We ran mTASK on SrCaY4O8 (space group Amm2) (+1.2% biaxial strain in the (001) plane) and found that its computed minimum direct band gap is 5.229 eV.

We ran HSE06 on ZrNbPt2Pd4 (space group P4/mmm, #123) and found that its electronic density of states near the Fermi level (within about 0.2 eV) is 0.406 states/eV per atom.

We ran HISS on Al2TaC2 (space group Immm) (at 4.5 GPa) and found that its electronic density of states near the Fermi level (within about 0.2 eV) is 0.213 states/eV per atom.

When Al3NO7 (space group R3m, #160) is calculated with PBEsol, the ΔH_f is -2.11 eV atom⁻¹.

When C18H16N2O4 (space group P-1, #2) (at 4.5 GPa) is calculated with PET-OMat-S+D3(BJ) (machine-learned potential), the lowest zone-centre optic mode frequency (negative when imaginary) is 91.63 cm-1.

We ran LDA on CrCo2Ni9 (space group P4/mmm, #123) and found that its lowest zone-centre optic mode frequency (negative when imaginary) is 120.7 cm-1.

When 1T-NbS2 (space group P-3m1) is calculated with LDA, the atomic volume is 17.9 Å³ per atom.

We ran r²SCAN+D3(BJ) on H3PS4 (space group Cm) (remark: doubtful) and found that its cell parameter along the b axis is 10.24 Å.

We ran r²SCAN on UPd2Ga2 (space group I4/mmm, #139) and found that its magnetic moment is 0.00 μB per atom.

We ran HSE06 on Cr6InP (space group Pm-3, #200) (on the lattice of Cr6AlP) and found that its bulk modulus B is 316 GPa.

When Sc6In2N (space group Fm-3m, #225) is calculated with HSE06, the electronic density of states near the Fermi level (within about 0.2 eV) is 0.729 states/eV per atom.

We ran LDA on ordered Mg0.75Cd0.25F2 (space group Cmmm, #65) (+1.5% biaxial strain in the (100) plane) and found that its computed minimum direct band gap is 4.991 eV.

When FePt3Cd2 (space group P4/mmm, #123) is calculated with HSE06, the S-wave velocity of the polycrystalline material is 1.943 km/s and the θ_D from elastic constants is 257.2 K.

When Hf2Ti2Ge3 (space group C2/m, #12) is calculated with r²SCAN, the ΔH_f is -0.50 eV atom⁻¹.

We ran MACE-MPA-0 (machine-learned potential) on La2Ni2Au3 (space group C2/m, #12) and found that its modulus of rigidity (Hill average) is 27.53 GPa, its Hill Young's modulus E_H is 74.62 GPa, its Voigt-Reuss-Hill Poisson ratio ν_VRH is 0.355, its aggregate compressional wave velocity V_P is 3.275 km/s, its S-wave velocity of the polycrystalline material is 1.552 km/s and its θ_D from elastic constants is 190.1 K.

When Mg2SnO4 (space group C2/m) (+0.75% uniaxial strain along [100]) is calculated with RS-DDH, the computed bandgap is 5.09 eV.